gaseous Si(O)H(OH), name: hydrido(hydroxo)oxosilicon
functional: binary-encounter-Bethe (BEB) theory on G0W0 levels//ωB97X-D3(BJ)
remark: not checked against measurements
electron ionization (EI) cross-section peak energy: 84 eV

dissociation of adsorbed CH3N(CH2)CH2CH2N(CH3)CH3 into adsorbed CH3N(CH3)CH2CH2N(CH2)CH2 and H on the Co/Si-terminated CoSi2(110) surface
functional: harmonic transition-state theory on RPBE//rev-vdW-DF2
remark: the barrier may be too low, as DFT didn't follow the whole path
log₁₀ of the forward rate constant kf (s⁻¹) at 200 °C: 1.9
log₁₀ of the forward rate constant kf (s⁻¹) at 300 °C: 3.8
log₁₀ of the forward rate constant kf (s⁻¹) at 400 °C: 5.1
log₁₀(k_−1/s⁻¹), reverse step, per site with θ = 1 for each reacting adsorbate, T = 300 °C: 6.0

an O vacancy near the interface of Hf0.5Zr0.5O2/SiO2 on Si(001), 1.0 Å into the amorphous SiO2 from interface 4, the lower (001) face of Si against SiO2, at a site bonded to 2 Si
functional: HISS
remark: one site in one model; a metastable level in HSE06; not converged with the cell's size; the same calculation in HSE06 missed its lab check
+2/+1 trap level above the silicon valence band edge: 0.79 eV

Si(100)-(2×1):H with H–Si–Si–H dimers, surface Si atom (bonded to 3 Si, and to Zr of the adsorbate; 0.2 Å above the adsorbate-free surface's top heavy atom) beside the adsorbed product of the step Si-H* + ZrCp(NMe2)3 → Si-Zr(C5H5)(NMe2)2* + HNMe2, adsorbed at an areal density of 0.85/nm²
functional: PBEsol ΔSCF on r2SCAN+rVV10 geometries
remark: its lab check passed, but had no case like this; the product may have lower forms
EB(Si 2p3/2) (adsorbate-free surface E_vac = 0, calibrated to one experimental line): 103.70 eV
ΔEB(Si 2p3/2) relative to the substrate line: -0.29 eV

B-Nb2O5, F interstitial (F(i))
functional: r2SCAN with HSE06 band edges
remark: a lower state may be missing; a further charge may be stable
lowest thermodynamically stable charge state: -1 e

MoC [No. 187], Pt diffusion by exchange with a vacancy, occupying the C lattice site, associated with a missing C atom
functional: RPBE on r2SCAN geometries
remark: not checked against measurements; the host rearranges differently round the pair and the lone vacancy
solute–vacancy binding energy (positive = attractive): 0.98 eV

adsorbate-free Cu2O(111), recoil ejection of O from the surface, T = 0 K, cell area A = 1.24 nm², E_recoil = 7.456 eV, outward and ⊥ surface, O bound to 4 substrate Cu atoms, height −1.14 Å relative to the topmost atom, single trajectory
functional: r2SCAN molecular dynamics
force on O at 65.62 fs (positive back toward the surface): 0.47 eV/Å
force on O at 86.62 fs (positive back toward the surface): 0.14 eV/Å

Si–Si bond rupture in aqueous medium with OH⁻ as the etching species (silicon represented by the cluster Si(SiH3)2(OH)–SiH3), 2 additional explicit water molecules, 1 M etchant, associative mechanism
functional: r2SCAN-D4/SMD//B3LYP-D4
remark: this method missed its lab check; the change with temperature is unreliable
log10 k (Eyring, per bond, k in s⁻¹, 80 °C, 1 M etchant): 3.7

monoclinic HfO2 [No. 14], Sc–N defect pair (Sc(Hf)–N(O)), charge -1, spin 1/2, on the O site with 4 Hf at a mean 2.20 Å, about C1 symmetry, nucleus: Sc with 6 O at 2.02 to 2.24 Å and 1 N at 2.53 Å, part of the defect, 2.53 Å from the atom with the most spin
functional: hybrid DFT (HSE06)
remark: transition-metal guests' couplings missed their lab check; this charge is never the stable one
a_iso(⁴⁵Sc): 2.22 MHz
axial ⁴⁵Sc HFC parameter b (A∥ = A_iso + 2b): 6.44 MHz

the reaction Zr(CH3)2(Cp)* → Zr(CH3)2* + (Cp)* on Si-terminated ZrSi2(021) (axes c < a < b)
functional: harmonic transition-state theory on r2SCAN+rVV10//rev-vdW-DF2
remark: the same calculation in rev-vdW-DF2 missed its lab check on barriers; only an estimate, as no saddle converged
log₁₀ of the forward rate constant kf (s⁻¹) at 200 °C: -10.2
log₁₀ of the forward rate constant kf (s⁻¹) at 300 °C: -6.2
log₁₀ of the forward rate constant kf (s⁻¹) at 400 °C: -3.3
log₁₀(k_−1/s⁻¹), reverse step, per site with θ = 1 for each reacting adsorbate, T = 300 °C: 0.3

amorphous 2:1:2 indium-gallium-zinc oxide, Zn atom (bonded to 4 O; 2.88 Å from the defect) at an O vacancy (charge +2; the missing O was bonded to 2 In and 1 Zn; nearest metals In at 2.2 Å, In at 2.3 Å, Zn at 2.5 Å, Zn at 2.9 Å and Ga at 3.5 Å)
functional: HSE06 on r2SCAN geometries
remark: such values missed their lab check; a learned potential made the glass; the sign means little, as η is near 1
C_Q(⁶⁷Zn): 13.3 MHz

beta-Ga2O3 [C2/m], C on O's site next to Zn on Ga's site, in its lowest form at each charge
functional: DD-r2SCAN
remark: the supercell may bias an open shell's anisotropy; not checked against measurements
P_min (q = 0), lowest principal value of the elastic dipole tensor Pij (P > 0 for expansion): 1.9 eV
intermediate eigenvalue of the elastic dipole tensor in charge state 0 (positive for lattice expansion): 7.8 eV
elastic dipole tensor, max. principal value (q = 0, > 0 for expansion): 15.8 eV

O vacancy near the interface of SiO2 on polar 4H-SiC surfaces, 5.2 Å into the amorphous SiO2 from interface 1, the Si face, (0001), of 4H-SiC against SiO2, total charge 0, reaction: Si-Si + a free H atom → Si• + H-Si, or a bridge of H
functional: LC-ωPBE
remark: one path at one site in one model; more than one step, with one saddle converged; not checked against measurements
energy of the transition state relative to the final state: 2.19 eV

gaseous AlCl2(NHtBu), name: (tert-butylamido)dichloroaluminium
functional: G0W0@ωB97X-D3(BJ)//ωB97X-D3(BJ)
remark: not checked against measurements
negative of the energy of occupied level 8 relative to vacuum, counted from the highest, degenerate levels grouped: 13.4 eV
negative of the energy of occupied level 9 relative to vacuum, counted from the highest, degenerate levels grouped: 13.6 eV
negative of the energy of occupied level 10 relative to vacuum, counted from the highest, degenerate levels grouped: 14.2 eV
negative of the energy of occupied level 11 relative to vacuum, counted from the highest, degenerate levels grouped: 14.4 eV
negative of the energy of occupied level 12 relative to vacuum, counted from the highest, degenerate levels grouped: 15.0 eV
negative of the energy of occupied level 13 relative to vacuum, counted from the highest, degenerate levels grouped: 15.5 eV

β-Si3N4(0001) with 6.0 NH2/nm² and 6.0 NH/nm², band of the N-H stretch of hydrogen-bonded NH bonded to two Si (the lower in wavenumber of 2 such; one mode per cell) at the reacting site after the step N-H* + SiHCl3 → N-SiHCl2* + HCl, supercell cross-section 1.5 nm²
functional: r2SCAN+rVV10
remark: not checked against measurements; the product may have lower forms
IR intensity per cell with the field normal to the surface: 73 km/mol

ordered Ge0.25Si0.75 [No. 115], Mg-for-Si substitution (Mg(Si)), ordered alloy, Wyckoff position 2g with 2 Si and 2 Ge neighbors at an average distance of 2.38 Å
functional: r2SCAN with HSE06 band edges
remark: a charge may not be stable; a further charge may be stable; this method missed its lab check
highest stable charge state: 0.00 e
lowest thermodynamically stable charge state: -2 e

fluorinated rutile SnO2(110), with 9.3 F per nm², reaction Sn* + NMe3(g) → Sn(NMe3)* at a top Sn atom (originally bonded to 5 O and 1 F), 1.29 nm² cell
functional: RPBE//r2SCAN+rVV10
remark: not checked against measurements; a state may be metastable; sensitive to the slab's thickness
energy change on ligand uptake: 1.14 eV

an N dangling bond (backed by two Si) with O in place of the N near the interface of Si3N4 on the polar faces of Al0.25Ga0.75N, 1.8 Å into the amorphous Si3N4 from interface 2, the N face, (000-1), of Al0.25Ga0.75N against Si3N4
functional: DFT (r2SCAN)
remark: one site in one model; shallow levels aren't counted
q (E_VBM ≤ EF ≤ E_CBM, Al0.25Ga0.75N): 0.00 e

hexagonal GaN, Zn–Zn defect pair (Zn(Ga)–Zn(Ga)), charge 0, spin 1, about Cs symmetry, nucleus: N with 3 Ga at 1.92 to 1.94 Å and 1 Zn at 2.02 Å, 3.21 Å from the atom with the most spin, mean of 2 alike
functional: r2SCAN on HSE06 geometries
remark: probably depends on the cell's size; in a test radical the isotropic part was over 25% off the all-electron value
a_iso(¹⁴N): 6.01 MHz
¹⁴N anisotropic hyperfine constant b (A∥ = a + 2b): 2.82 MHz

the reaction Ru(Me-amd)2(CO)2* → Ru(CH3NC(CH3)NCH2)(Me-amd)(CO)2* + H* on Ru(0001) precovered with 1.9 Me-amd per nm², 1.59 nm² cell, Me-amd: N,N'-dimethylacetamidinate
functional: harmonic transition-state theory on RPBE//rev-vdW-DF2
remark: may be too fast, as any rise to the separated fragments isn't counted; the reactant is unbound in this method, so this means little
log₁₀ of the forward rate constant kf (s⁻¹) at 200 °C: 9.0
log₁₀ of the forward rate constant kf (s⁻¹) at 300 °C: 9.7
log₁₀ of the forward rate constant kf (s⁻¹) at 400 °C: 10.2

clean (110) surface of tungsten, C atom (bonded to H, 2 C and Ru; one of 5 alike) of intact adsorbed RuCpEt(CO)2, adsorbed at an areal density of 0.88/nm²
functional: r2SCAN on r2SCAN+rVV10 geometries
remark: a charge-transfer final state, so the main line may lie higher
final-state Bader charge of C, including the core-hole charge: -1.23 e
Bader electron gain ΔN of the adsorbate in response to core ionization (overestimates the transferred charge): 0.79

bare Cu(100), band of the C-H stretch of CH3 bonded to N (2 modes per cell) at the reacting site after the step SiMe3(NMe2) → SiMe3* + NMe2*, 1.0 nm² cell
functional: rev-vdW-DF2
remark: the product may have lower forms
average length of the bonds undergoing the stretching vibration: 1.110 Å

the gas-phase dissociative ionization e⁻ + YCl3(thf) → YCl2(thf)⁺ + Cl + 2 e⁻, thf: tetrahydrofuran
functional: B2GP-PLYP-D3(BJ)//ωB97X-D3(BJ)
remark: not checked against measurements
thermochemical threshold at 0 K: 10.93 eV

MgF2 surface with (110) orientation, reaction Mg* + 2 F* + N2H4(g) → Mg vacancy + MgF2(N2H4)(g) at a top Mg atom (originally bonded to 5 F), 1.58 nm^2 surface supercell
functional: HSE06-D3(BJ)//r2SCAN+rVV10
remark: not checked against measurements
energy of the overall reaction per atom removed: 4.60 eV

wurtzite AlN [P63mc], Au on Al's site, net spin 1 μB at charge -1 and 0 μB at charge -2
functional: HISS
remark: the carrier changes its orbital on the way; such barriers missed their lab check, and real ones can be far lower
Marcus barrier for electron capture in charge state -1: 2.36 eV
nonradiative hole capture barrier in the Marcus approximation, charge state -2 before capture: 1.98 eV

MgO [Fm-3m], Sc on Mg's site next to a vacancy of Mg, charge -1, atom: O with 5 Mg at 1.98 to 2.05 Å, 2.2 Å from the defect
functional: DFT (r2SCAN)
O Bader charge q (ground state): -1.64 e
change in O Bader charge relative to the perfect crystal: 0.03 e

(0001) face of bare rhenium, ordered monolayer of the carboxylic acid C7H6O2 (R-COOH → RCOO* + ½ H2, R = phenyl), grafting density 3.81 molecules/nm², 2 per simulation cell
functional: optB88-vdW on rev-vdW-DF2 geometries
remark: not checked against measurements; noisy by about 0.05 eV
surface work function prior to functionalisation: 5.26 eV

amorphous 2:1:3 indium-gallium-zinc oxide, H atom (neighbours In at 1.80 Å (which has 4 O), In at 2.27 Å (5 O); nearest O at 2.39 and 2.64 Å) at an O vacancy holding one H (charge -1; as H on metal; the missing O was bonded to 3 In and 1 Zn; nearest metals In at 2.0 Å, Zn at 2.4 Å, In at 2.4 Å, In at 2.5 Å and Zn at 2.9 Å)
functional: LAK on r2SCAN geometries
remark: such values missed their lab check, which had only other elements; a learned potential made the glass; metals trap two of the electrons, and in HSE06 such forms are almost never as stable as charge +1; includes a lasting rearrangement of the glass
²H quadrupole coupling constant C_Q: 0.049 MHz
electric-field-gradient (EFG) asymmetry η: 0.23

single Mo-for-Ta substitution 3.7 Å deep in the N-terminated ε-TaN(10-11) slab
functional: RPBE on rescaled rev-vdW-DF2 geometries
remark: the same calculation in rev-vdW-DF2 missed its lab check on pure metals
energy to replace one tantalum atom with molybdenum using the elemental solids as reservoirs: 1.99 eV

amorphous oxide of In and Zn in the atomic ratio 5:1, O atom (bonded to 4 In; 3.45 Å from the defect) at an O vacancy (charge +2; the missing O was bonded to 4 In; nearest metals In at 2.1 Å, In at 2.4 Å, In at 2.6 Å, In at 3.1 Å and In at 3.1 Å)
functional: LAK on r2SCAN geometries
remark: such values missed their lab check; a learned potential made the glass
C_Q(¹⁷O): -2.82 MHz

clean (110) surface of molybdenum, surface Mo atom (bonded to H and 10 Mo; level with the adsorbate-free surface's top heavy atom; one of 2 alike) beside reacted SiH3 (split into SiH (on Mo) and 2 × H (on Mo)), adsorbed at an areal density of 0.89/nm²
functional: PBEsol ΔSCF on r2SCAN+rVV10 geometries
remark: its lab check passed, but had no case like this; other products may be lower
Mo 3d5/2 core-level binding energy relative to EF (calibrated against one experimental peak): 227.70 eV
ΔEB(Mo 3d5/2) relative to the substrate line: -0.19 eV

*Ni(CH2CHCH2)2 + *O → *Ni(CH2CHCH2) + *CH2CHCH2O on Ni(111)
functional: RPBE//rev-vdW-DF2
remark: the saddle is only one stage's, and another may be higher; DFT didn't follow the whole path
reaction barrier referenced to the separately adsorbed reactants: 1.08 eV